Formula; System; Method; Remark; Log10 of the uptake rate on TiN(100) over that on HfO2 (250 °C); Log10 of the uptake rate on TiN(100) over that on HfO2 (400 °C); Log10 of the uptake rate on TiN(100) over that on HfO2 (550 °C)
clean TiN(100) versus amorphous HfO₂ with a surface OH density of 6.7 per nm²; "initial uptake of MoO2Cl2 after the inhibitor 3-hexyne (100 Pa; a layer with a one-molecule gap in each cell wherever it stays), precursor partial pressure 10 Pa"; transition-state theory on rev-vdW-DF2//r2SCAN+rVV10 (no better than guessing on published processes); "this method missed its lab check on sticking probabilities; first steps on ideal surfaces, not a film's selectivity; one patch of a glass that a learned potential made; this approach missed its lab check on selectivity; uptake on TiN(100) is rough"; 0.0; 0.1; 0.4